crystal & system & method & E_vac − EF [eV] \\
\hline
WMoTe4 & two-dimensional crystal, +1% biaxial strain in its plane & GGA-PBEsol & 4.52 \\